DFT results

Crystal & Space group & Method & Density of electronic states g(E) within roughly 0.2 eV on either side of the Fermi level [states/eV per atom] \\
\hline
Ti2NbAl5 & I4/mmm & BEEF-vdW & 0.631 \\